MnP-type palladium monogermanide in Pnma, (011) surface
functional: r2SCAN meta-GGA
ΔE<sub>ads</sub> of undissociated H<sub>2</sub>O at the r²SCAN level: -0.26 eV

Ni<sub>3</sub>Si<sub>4</sub> in R-3m, compare: mixture
functional: PBEsol against the same mixture relaxed again
formation energy with respect to competing phases (PBEsol): 52 meV per atom

monoclinic lithium zirconate, (131) surface
functional: r2SCAN meta-GGA
E<sub>surf</sub>: 1.0 J m⁻²

SiTeS in P21/c, interstitial Co
functional: the study of a defect (r²SCAN+rVV10, against HSE06's band edges)
mid-gap defect formation energy in the most favourable chemical-potential limit: 1.80 eV
midgap interstitial formation energy E<sub>form</sub> relative to the elemental phase: 1.04 eV

Th<sub>3</sub>Si<sub>2</sub>S in Immm
functional: r2SCAN meta-GGA
enthalpy of formation: -1.2 eV atom⁻¹

Zn<sub>2</sub>Ni<sub>3</sub>SbO<sub>8</sub> in R-3m
functional: r2SCAN meta-GGA
shear modulus μ: 69 GPa
Young's modulus (Y): 184 GPa

ZnInAsTe in R3m
functional: DD-r²SCANH with spin-orbit coupling
calculated E<sub>g</sub>: 0.8 eV

Zr<sub>3</sub>GeN<sub>2</sub> in P6<sub>3</sub>/mmc, helium interstitial
functional: r2SCAN meta-GGA
interstitial helium binding energy: -2.95 eV
volume change on inserting one He atom: 6.2 Å3
change in total cell magnetisation on addition of one helium atom: 0.00 μB

Ba<sub>5</sub>Ga<sub>5</sub>Pb in P-6m2
functional: r2SCAN meta-GGA
total magnetic moment per atom: 0.0 μ_B/atom

Ni<sub>3</sub>Sn<sub>2</sub>Sb in Cmcm
functional: r2SCAN meta-GGA
V/N: 17 Å³ per atom

CuAl2-type iron distannide, (101) surface
functional: r2SCAN meta-GGA
remark: on (101), next to Fe
energy of dissociatively adsorbed H<sub>2</sub> with adjacent fragments, using the r²SCAN functional: 0.13 eV

AgSbTe in Pnma
functional: HSE06 hybrid DFT
calculated direct gap E<sub>g</sub>^dir: 0.14 eV
calculated E<sub>g</sub> (with SOC): 0.00 eV

ordered Ge<sub>0.125</sub>Si<sub>0.875</sub> in P-43m
functional: optB86b-vdW
V/N: 21 Å³ per atom

Hf<sub>2</sub>Al<sub>3</sub>C<sub>4</sub> in P6<sub>3</sub>/mmc, carbon self-interstitial
functional: r2SCAN meta-GGA
interstitial carbon binding energy: -3.36 eV
volume change on inserting one C atom: 11.7 Å3
change in total cell magnetisation on addition of one carbon atom: 0.00 μB

Ni<sub>3</sub>(O<sub>2</sub>)<sub>4</sub> in R-3, neutral oxygen vacancy defect
functional: r2SCAN meta-GGA
change in net magnetic moment per vacancy: 0.22 μB

Y3Ga3Si in Imm2
functional: r2SCAN meta-GGA
enthalpy of formation: -0.8 eV atom⁻¹

UCoGa<sub>5</sub> in P4/mmm
functional: r2SCAN meta-GGA
crystallographic density D<sub>x</sub>: 8.33 g/cm³
energy of cohesion: 3.53 eV atom⁻¹
Fermi-level density of states: 0.478 per eV per atom
observed: density = 8.88 g/cm³ (HoGa5Co type, single crystal, X-ray density, X-ray diffraction)

ordered Mg<sub>0.5</sub>Cd<sub>0.5</sub>S in P-4m2, thallium replacing cadmium
functional: the study of a defect (r²SCAN, against HSE06's band edges)
mid-gap defect formation energy in the most favourable chemical-potential limit: 0.31 eV

Y<sub>2</sub>Se<sub>5</sub>O<sub>13</sub> in P-1
functional: r²SCAN+rVV10
enthalpy of formation: -1.7 eV atom⁻¹

Sc<sub>2</sub>TiO<sub>5</sub> in Cmc2<sub>1</sub>
functional: an optimally tuned hybrid
calculated E<sub>g</sub>: 5.6 eV

NiCoV4O12 in C2
functional: r²SCAN+U
remark: the magnetic order is undecided
total magnetic moment per atom: 0.3 μ_B/atom

Chevrel phase ErMo<sub>6</sub>S<sub>8</sub>, (11-20) surface
functional: r2SCAN meta-GGA
r²SCAN ΔE<sub>ads</sub>(H): 0.01 eV
ΔE_OH* (r2SCAN): -1.029 eV
r2SCAN adsorption energy of H relative to that of OH: 1.04 eV

Zr3O3N2 in Cmcm, N vacancy
functional: the study of a defect (r²SCAN, against HSE06's band edges)
mid-gap defect formation energy in the most favourable chemical-potential limit: 1.76 eV

TmTaC2 in R-3m
functional: r2SCAN meta-GGA
shear modulus μ: 177 GPa
Young's modulus (Y): 424 GPa

CsHgSbSe3 in Cmc21, (131) surface
functional: r2SCAN meta-GGA
remark: perhaps lowered by a distortion
E<sub>surf</sub>: 0.2 J m⁻²

Ca<sub>3</sub>Y<sub>2</sub>Si<sub>3</sub>O<sub>12</sub> in Pnma
functional: HSE06 hybrid DFT
calculated E<sub>g</sub>: 6.5 eV

Th<sub>2</sub>Ni<sub>2</sub>Hg in P4/mbm
functional: r2SCAN meta-GGA
enthalpy of formation: -0.5 eV atom⁻¹

rock-salt thorium monoarsenide, (100) surface
functional: r2SCAN meta-GGA
E<sub>surf</sub>: 0.8 J m⁻²

ordered CdSe<sub>0.8</sub>S<sub>0.2</sub> in P3m1, (10-11) surface
functional: r²SCAN+rVV10
remark: perhaps lowered by a distortion
E<sub>surf</sub>: 0.5 J m⁻²

SrCu<sub>4</sub>Ga<sub>2</sub> in I4/mmm
functional: r2SCAN meta-GGA
shear modulus μ: 32 GPa
Young's modulus (Y): 86 GPa

CsTaN<sub>2</sub> in I-42d
functional: r2SCAN meta-GGA
total magnetic moment per atom: 0.0 μ_B/atom

SrW<sub>2</sub>O<sub>6</sub> in C2/m
functional: HSE06 hybrid DFT
total magnetic moment per atom: 0.0 μ_B/atom